Calculated properties

Compound; Symmetry; System; Functional; Remark; Formation energy [eV]
Zr₃W₃Al₂C₄; P3̄m1, No. 164; neutral missing Al atom (V_Al), 48-atom cell, from the pure elements; HSE06; doubtful: it includes the strain energy of another functional's geometry; 3.04
ordered Sn₀.₃₁₂₅Ge₀.₆₂₅Si₀.₀₆₂₅; P3m1, No. 156; neutral interstitial Li (Liᵢ), 48-atom cell, from the pure elements; SevenNet-0+D3(BJ) (machine-learned potential); -; -1.01
RhAg₃Zn₄; P4/mmm, No. 123; neutral antisite Zn on the Rh sublattice (Zn_Rh), 32-atom cell, from the pure elements; HSE06; doubtful: it includes the strain energy of another functional's geometry; 1.35
BaZrSiO₅; C2/c, No. 15; neutral missing O atom (V_O) (site 2 of 3), 32-atom cell, from the pure elements; r2SCAN+rVV10; -; 6.54